The reaction Zn(CH3)2(g) → ZnCH3* + CH3* (dissociative adsorption; ZnCH3 goes to the Sb atom and CH3 to the Al atom) at two bonded surface atoms (bare Al and bare Sb) on AlSb(110) surface without adsorbates (1.61 nm² cell) was studied in r2SCAN+rVV10, where its length of the new Zn-Sb bond in the product equals 2.53 Å and its length of the new C-Al bond in the product equals 1.96 Å.